## Pt3Pd3Ag3InGa2 (#35)
r2SCAN results
incompressibility: 154 GPa

## CuAgGa2Se4 (#82)
PET-OMAD-S (machine-learned potential) results
incompressibility: 62 GPa

## MoRh (#187)
r2SCAN results
incompressibility: 283 GPa

## ZrRhPdAu (#47)
SOGGA results
incompressibility: 213 GPa

## ScAgSe2 (#113)
PET-OMat-S (machine-learned potential) results
incompressibility: 57 GPa

## Cs2SI4 (#139)
PBEsol results
incompressibility: 8 GPa

## V4AlSnC2 (#187)
PBEsol results
incompressibility: 178 GPa

## Na2HgSnSe3S (#1)
PBEsol results
incompressibility: 25 GPa